DFT results

Calculations on antipolar orthorhombic (Pbca) HfO2 with Gd on 6.25% of the cation sites and compensating vacancies on 1.56% of the O sites (clamped to the polar phase's (111) plane at -2% biaxial strain, in its own lowest orientation, one quasi-random Hf30Gd2O63 cell) with r²SCAN+rVV10 (remark: not checked against measurements) yield an energy relative to the polar orthorhombic Pca2_1 film of -16.7 meV per formula unit.

With r²SCAN+rVV10, we obtain for tetragonal (P42/nmc) HfO2 with Sc on 6.25% of the cation sites and compensating vacancies on 1.56% of the O sites (clamped to the polar phase's (111) plane at -2% biaxial strain, in its own lowest orientation, one quasi-random Hf30Sc2O63 cell) (remark: this method missed its lab check; the tetragonal cell is distorted, and is tetragonal only on average) an energy relative to the polar orthorhombic Pca2_1 film of 24.5 meV per formula unit.

Calculations on Ga:ZrO2 in the antipolar Pbca phase, 6.25 cation% Ga, with compensating V_O on 1.56% of O sites (lattice-matched to the polar phase's (001) plane under -2% biaxial strain, own minimum-energy orientation, cation disorder from a single Zr30Ga2O63 SQS) with DFT-LDA (remark: not checked against measurements) yield an energy relative to the polar orthorhombic Pca2_1 film of -26.3 meV per formula unit.

Calculations on monoclinic (P21/c) Hf0.5Zr0.5O2 with Zn on 3.12% of the cation sites and compensating vacancies on 1.56% of the O sites (clamped to the polar phase's (111) plane at +2% biaxial strain, in its own lowest orientation, one quasi-random Zr16Hf15ZnO63 cell) with HSE06 on r²SCAN+rVV10 geometries (remark: not checked against measurements) yield an energy relative to the polar orthorhombic Pca2_1 film of -8.5 meV per formula unit.

Calculations on Hf0.5Zr0.5O2 in the antipolar orthorhombic phase, space group Pbca (No. 61) (lattice-matched to the polar phase's (011) plane under +2% biaxial strain, own minimum-energy orientation, cation disorder from a single Hf16Zr16O64 SQS) with HSE06 on r²SCAN+rVV10 geometries (remark: not checked against measurements) yield an energy relative to the polar orthorhombic Pca2_1 film of 4.1 meV per formula unit.

With r²SCAN+rVV10, we obtain for tetragonal P42/nmc ZrO2 (lattice-matched to the polar phase's (101) plane under +1% biaxial strain, in its own preferred orientation by energy) (remark: this method missed its lab check) an energy relative to the polar orthorhombic Pca2_1 film of 24.3 meV per formula unit.

With r²SCAN+rVV10, we obtain for O-deficient, Ca-doped monoclinic HfO2 (P21/c), 6.25% of cation sites holding Ca and 3.12% of O sites empty for charge neutrality (lattice-matched to the polar phase's (001) plane under +2% biaxial strain, own minimum-energy orientation, cation disorder from a single Hf30Ca2O62 SQS) (remark: not checked against measurements) an energy relative to the polar orthorhombic Pca2_1 film of -58.1 meV per formula unit.

With DFT (r2SCAN), we obtain for (La, Ta) co-doped monoclinic Hf0.5Zr0.5O2 (P21/c) with 6.25% La and 6.25% Ta on the cation sites (lattice-matched to the polar phase's (001) plane under -2% biaxial strain, own minimum-energy orientation, cation disorder from a single Hf14Zr14La2Ta2O64 SQS) (remark: not checked against measurements) an energy relative to the polar orthorhombic Pca2_1 film of -26.7 meV per formula unit.

With HSE06 on r²SCAN+rVV10 geometries, we obtain for HfO2 (Pbcn, SG 60) with tin at 6.25% of cation sites (lattice-matched to the polar phase's (111) plane under +2% biaxial strain, own minimum-energy orientation, cation disorder from a single Hf30Sn2O64 SQS) (remark: not checked against measurements) an energy relative to the polar orthorhombic Pca2_1 film of -10.4 meV per formula unit.

Calculations on polar Pca2₁ Hf0.5Zr0.5O2 containing Gd on 12.5% of cation sites together with compensating O-site vacancies on 3.12% of O sites (lattice-matched to the polar phase's (001) plane under -2% biaxial strain, own minimum-energy orientation, cation disorder from a single Hf14Zr14Gd4O62 SQS) with DFT (r2SCAN) (remark: not checked against measurements) yield an energy relative to the polar orthorhombic Pca2_1 film of -23.5 meV per formula unit.

Calculations on HfO2 in the tetragonal P42/nmc structure with Y replacing 6.25% of the cations, charge-balanced by vacancies on 1.56% of the O sites (lattice-matched to the polar phase's (111) plane under +1% biaxial strain, own minimum-energy orientation, cation disorder from a single Hf30Y2O63 SQS) with HSE06 on r²SCAN+rVV10 geometries (remark: the same calculation in r2SCAN+rVV10 missed its lab check; the tetragonal cell is distorted, and is tetragonal only on average) yield an energy relative to the polar orthorhombic Pca2_1 film of 34.2 meV per formula unit.